{"compound": "MgO", "space_group": "Fm-3m", "system": "N on O's site next to Na on Mg's site, charge +1, spin 1/2, about Cs symmetry, nucleus: Na with 5 O at 2.20 to 2.23 Å and 1 N at 2.70 Å, part of the defect, 2.7 Å from the atom with the most spin", "method": "HSE06", "remark": "this charge is never the stable one; the isotropic part lacks core polarization", "²³Na A-tensor eigenvalue with the smallest absolute value [MHz]": 0.28, "²³Na HFC principal value Ai (middle in magnitude) [MHz]": -1.54, "²³Na A-tensor eigenvalue with the largest absolute value [MHz]": -1.62}